DFT results

r2SCAN run on Cl at the Σ9 (221)[1-10] symmetric tilt grain boundary in fcc Rh, substituting for Rh, 2.31 solute atoms per nm² finished: d_min(Cl-Rh) = 2.34 Å, net atomic charge of the Cl solute from Bader analysis = -0.39 e, grain boundary expansion relative to the clean boundary, measured along the boundary normal = 0.07 Å